Calculated properties

[PBEsol on rescaled r2SCAN geometries] W (space group Pm-3n), interstitial Cl, under 1 bar each of HCl and H2, if no compound forms (remark: not checked against measurements): log₁₀ solubility of Cl (Cl/host atomic ratio) at 100 °C = -95.4, log₁₀ solubility of Cl (Cl/host atomic ratio) at 400 °C = -55.4, log₁₀ solubility of Cl (Cl/host atomic ratio) at 800 °C = -36.8